Calculated properties

| Compound | Space group | Case | Method | Remark | ΔHf [eV atom⁻¹] |
|---|---|---|---|---|---|
| Hf2Zr3Rh3 | Immm, #71 | - | SevenNet-0 (machine-learned potential) | doubtful: it relaxed to a cell whose proportions differ from the given one's by over 8% | -0.59 |
| L12 CrPt3 | Pm-3m, #221 | - | DFT-HSE06 | doubtful: it includes the strain energy of another functional's geometry | -0.34 |
| Ti3GaC | P4/mbm | - | mBEEF | doubtful: it includes the strain energy of another functional's geometry | -0.70 |
| Y7Co2Te2 | Imm2, #44 | - | MACE-MPA-0 (machine-learned potential) | - | -0.62 |
| Y3Ir2NiAl3 | P-62m, #189 | - | MACE-MPA-0 (machine-learned potential) | - | -0.80 |
| Cu4Sn3Bi | Pmm2, #25 | - | r2SCAN+SOC | doubtful: it includes the strain energy of another functional's geometry | 0.07 |
| ordered Ta3W0.5Mo0.5 | I4/mmm, #139 | - | DFT-HSE06 | doubtful: it includes the strain energy of another functional's geometry | -0.08 |
| Sr2CN2F2 | P-3m1, #164 | - | DFT-PBEsol | - | -2.20 |
| ordered Na0.5Li0.5Ag2Cl3 | Cmmm, #65 | - | MS-PBEl | - | -0.81 |
| AgNi2Pd2Sn | Imm2, #44 | - | PET-OMat-S (machine-learned potential) | - | -0.04 |
| Hf3S4Te2 | C2/m, #12 | two-dimensional crystal, 1 layer | PET-MAD-S 1.6 (machine-learned potential) | doubtful: it includes the strain energy of another functional's geometry | -1.53 |
| SrGaSb | Pnma, #62 | - | DFT-HSE06 | doubtful: it includes the strain energy of another functional's geometry | -0.75 |